First-principles data

When Mg2Pd3Sb (space group P-3m1) (+2.4% biaxial strain in the (0001) plane) is calculated with AM05+SOC, the density of states within about 0.2 eV of the Fermi energy is 0.352 states/eV per atom. When Sc2AsTe (space group R-3m) is calculated with DFT-LDA, the density of states within about 0.2 eV of the Fermi energy is 0.441 states/eV per atom and the average Fermi velocity is 4.986 10⁵ m/s. When CuGaAl (space group F-43m) is calculated with hybrid DFT (HSE06), the density of states within about 0.2 eV of the Fermi energy is 0.230 states/eV per atom and the average Fermi velocity is 14.11 10⁵ m/s. When Sn3S (space group R-3c) is calculated with DFT (PBEsol), the density of states within about 0.2 eV of the Fermi energy is 0.509 states/eV per atom. We ran HISS+SOC on TaNbGe (space group Fmmm) and found that its density of states within about 0.2 eV of the Fermi energy is 0.361 states/eV per atom. When WAl (space group Cmcm) is calculated with DFT (r2SCAN), the density of states within about 0.2 eV of the Fermi energy is 0.555 states/eV per atom and the average Fermi velocity is 4.136 10⁵ m/s. When Ti2Pt3 (space group C2/m) is calculated with hybrid DFT (HSE06), the density of states within about 0.2 eV of the Fermi energy is 0.622 states/eV per atom. We ran vdW-DF-C09 on Pd6GeSi2 (space group P-6) and found that its density of states within about 0.2 eV of the Fermi energy is 0.212 states/eV per atom. We ran N12 on ordered W0.25Mo0.75 (space group P4/nmm) (remark: doubtful) and found that its density of states within about 0.2 eV of the Fermi energy is 0.525 states/eV per atom. When Zr2VGa3 (space group R-3m) is calculated with DFT (PBEsol), the density of states within about 0.2 eV of the Fermi energy is 0.872 states/eV per atom, the DOS spin polarization near E_F is -3.24 %, the Voigt–Reuss–Hill shear modulus is 82.90 GPa, the E_Hill is 206.5 GPa, the C11 is 230.4 GPa and the C12 is 75.69 GPa. When Ti4CuC2Sb (space group P-6m2) is calculated with LAK, the density of states within about 0.2 eV of the Fermi energy is 0.637 states/eV per atom. We ran r2SCAN+D3(BJ) on Au2Al3 (space group P-3m1) and found that its density of states within about 0.2 eV of the Fermi energy is 0.253 states/eV per atom, its unscreened plasma energy averaged over polarisation directions is 6.819 eV, its free-carrier plasma energy in the ab plane is 7.101 eV, its unscreened plasma frequency along c is 6.217 eV, its ρ_0λ averaged over transport directions is 11.82 10⁻¹⁶ Ω m² and its ρλ figure of merit for basal-plane transport is 11.04 10⁻¹⁶ Ω m². When Pd5In (space group Cmmm) is calculated with DFT (r2SCAN), the density of states within about 0.2 eV of the Fermi energy is 0.816 states/eV per atom. We ran WC on CuAl2-type Ta2Ni (space group I4/mcm) and found that its density of states within about 0.2 eV of the Fermi energy is 1.002 states/eV per atom. When 1T-NbTe2 (space group P-3m1) is calculated with r2SCAN+rVV10, the density of states within about 0.2 eV of the Fermi energy is 0.632 states/eV per atom and the average Fermi velocity is 4.534 10⁵ m/s. When IrNiGe4 (space group P4/mmm) is calculated with DFT (r2SCAN), the density of states within about 0.2 eV of the Fermi energy is 0.279 states/eV per atom. When Mg4Cu2SnGe (space group P-6m2) is calculated with DFT (PBEsol), the density of states within about 0.2 eV of the Fermi energy is 0.355 states/eV per atom, the Voigt–Reuss–Hill shear modulus is 17.34 GPa, the E_Hill is 47.45 GPa, the C11 is 94.73 GPa, the C12 is 76.26 GPa and the C13 is 34.63 GPa. When MgTiCu4 (space group Cmmm) is calculated with rMS-RPBEl, the density of states within about 0.2 eV of the Fermi energy is 0.422 states/eV per atom. We ran OFR2 on ZrTaNbRu3 (space group P4mm) and found that its density of states within about 0.2 eV of the Fermi energy is 0.933 states/eV per atom. We ran rSCAN on HfNbC2 (space group R-3m) (under biaxial strain of +2% in the (11-20) plane) (remark: doubtful: the average over energy may be far from the value at the Fermi level itself, and can even change the other way) and found that its density of states within about 0.2 eV of the Fermi energy is 0.323 states/eV per atom. When CaCuPN (space group P4/nmm) is calculated with hybrid DFT (HSE06), the density of states within about 0.2 eV of the Fermi energy is 0.161 states/eV per atom. We ran DFT (PBEsol) on Ag2Sb (space group Fm-3m) and found that its density of states within about 0.2 eV of the Fermi energy is 0.373 states/eV per atom and its average Fermi velocity is 9.290 10⁵ m/s. When Mo2RhS2Se4 (space group P3m1) is calculated with DFT (r2SCAN), the density of states within about 0.2 eV of the Fermi energy is 0.263 states/eV per atom. We ran r2SCAN+D3(BJ)-ATM on gray antimony (Sb) (under biaxial strain of -1% in the (11-20) plane) (remark: doubtful: the k-mesh, or the interpolation on it, may be too coarse) and found that its density of states within about 0.2 eV of the Fermi energy is 0.058 states/eV per atom. When ZnTaN2 (space group P4/mmm) (cell parameters taken from MgTaN2) is calculated with DFT (r2SCAN), the density of states within about 0.2 eV of the Fermi energy is 0.193 states/eV per atom, the average Fermi velocity is 8.478 10⁵ m/s, the unscreened plasma energy averaged over polarisation directions is 6.374 eV, the free-carrier plasma energy in the ab plane is 6.738 eV, the unscreened plasma frequency along c is 5.575 eV and the ρ_0λ averaged over transport directions is 11.31 10⁻¹⁶ Ω m². When LaYAg2 (space group P4/mmm) is calculated with DFT (PBEsol), the density of states within about 0.2 eV of the Fermi energy is 0.906 states/eV per atom, the average Fermi velocity is 3.891 10⁵ m/s, the unscreened plasma energy averaged over polarisation directions is 4.607 eV, the free-carrier plasma energy in the ab plane is 4.920 eV, the unscreened plasma frequency along c is 3.904 eV and the ρ_0λ averaged over transport directions is 12.25 10⁻¹⁶ Ω m². We ran vdW-DF3-opt2 on Au2AgNiIn2 (space group C2) (+3% biaxial strain parallel to (010), zero out-of-plane strain) and found that its density of states within about 0.2 eV of the Fermi energy is 0.449 states/eV per atom. When Ti2PtRhCu2Al2 (space group P-4m2) is calculated with SCAN (remark: doubtful: the average over energy may be far from the value at the Fermi level itself, and can even change the other way), the density of states within about 0.2 eV of the Fermi energy is 0.595 states/eV per atom. We ran DFT (r2SCAN) on Sr2NiCuP2 (space group P-6m2) and found that its density of states within about 0.2 eV of the Fermi energy is 0.361 states/eV per atom, its unscreened plasma energy averaged over polarisation directions is 3.391 eV, its free-carrier plasma energy in the ab plane is 4.152 eV, its ρ_0λ averaged over transport directions is 26.82 10⁻¹⁶ Ω m² and its ρλ figure of merit for basal-plane transport is 17.93 10⁻¹⁶ Ω m². When Fe3CoNi2 (space group Pmmm) is calculated with DFT (r2SCAN), the density of states within about 0.2 eV of the Fermi energy is 0.756 states/eV per atom, the DOS spin polarization near E_F is -65.81 % and the maximum spin magnetic moment on a single atom is 3.020 μ_B. When LiAuSn (space group P6_3/mmc) is calculated with DFT (PBEsol), the density of states within about 0.2 eV of the Fermi energy is 0.236 states/eV per atom, the unscreened plasma energy averaged over polarisation directions is 6.379 eV, the free-carrier plasma energy in the ab plane is 5.528 eV, the unscreened plasma frequency along c is 7.807 eV, the ρ_0λ averaged over transport directions is 13.27 10⁻¹⁶ Ω m² and the ρλ figure of merit for basal-plane transport is 16.10 10⁻¹⁶ Ω m². We ran DFT-LDA on ZrVMo (space group Imma) and found that its density of states within about 0.2 eV of the Fermi energy is 1.128 states/eV per atom.